Computed values

r2SCAN+rVV10 run on unsupported 8-cation-layer ZrO2 (100) slab cleaved from the tetragonal P42/nmc phase, indexed with a = 3.6 Å, b = 3.6 Å, c = 5.2 Å, coverage of 3 HF per 37 Å² on each surface (remark: not checked against measurements; it may have no barrier to the lower form; sensitive to the arrangement of H; only metastable) finished: ⟨d_bond⟩ in cation layer 7 from the higher-E_vac face = 2.132 Å, ⟨d_bond⟩ in cation layer 8 from the higher-E_vac face = 2.097 Å
r2SCAN+rVV10 run on isolated slab with 8 metal-atom layers built from bulk ferroelectric Pca21 HfO2 in the (011) orientation, top and bottom surfaces each with 3 adsorbed NH3 per 37 Å² cell, polar direction c (remark: not checked against measurements) finished: ⟨d_bond⟩ in cation layer 7 from the P+ face = 2.127 Å, ⟨d_bond⟩ in cation layer 8 from the P+ face = 2.148 Å